First-principles data

C2H6BaN8O4 in C2/c, N and O on each other's sites, charge: 0 | r2SCAN+rVV10 (remark: ends as another defect, in which a nearby atom has moved by 2.7 Å) | energy to exchange two nearby atoms 1.92 eV
NbPd₂ in Immm, Nb and Pd on each other's sites, charge: 0 | DFT (r2SCAN) | energy to exchange two nearby atoms 1.34 eV
Ta₅Ge₃ in I4/mcm, Ge and Ta on each other's sites, charge: 0 | DFT (r2SCAN) | energy to exchange two nearby atoms 3.03 eV